Calculated properties

- short-circuited Rh(111)/Hf0.5Zr0.5O2(111)/Rh(111) capacitor with the film in the ferroelectric Pca2_1 phase, 6 cation planes thick, ordered alloy, fcc Rh strained to fit the film, abrupt single-domain model, polarization counted from cubic fluorite, with 1/2 O added and 1/2 H added for each outermost cation at its top interface, polarized away from the top interface, at the interface that the polarization points away from: r2SCAN+rVV10 (remark: not checked against measurements) areal density of O-H bonds 4.4 per nm², shortest length of O-H bonds 0.98 Å, mean length of O-H bonds 0.99 Å